Computed values

r2SCAN-D4//ωB97X-D3(BJ) predicts that the gas-phase ligand exchange Mo((CH3)3CN)2Cl2 + SiH3N(CH3)2 → Mo((CH3)3CN)2(N(CH3)2)Cl + SiH3Cl (remark: not checked against measurements) has a 298 K activation enthalpy for the singlet channel measured from the separated-reactant asymptote of 12.5 kJ mol⁻¹.
r2SCAN+rVV10 predicts that the reaction Al-O + H2 → Al-H + H-O of one molecule with one Al-O bond in amorphous Al3O3N (at one 1.79 Å bond picked as typical, with the attacked Al bonded to 2 O and 2 N, and the leaving O to 3 Al at angles of 119° and 139° to the bond, in the product) (remark: a learned potential made the glass; other bonds change too; the attacked bond doesn't fully break) has a distance of the departing oxygen atom from the attacked aluminum atom of 2.22 angstrom, an Al(attacked)–H(attacking, from the molecule) distance of 1.64 angstrom, a d(H_attacking–H_transferred) of 2.50 angstrom and an O(leaving)–H(transferred) distance of 0.99 angstrom.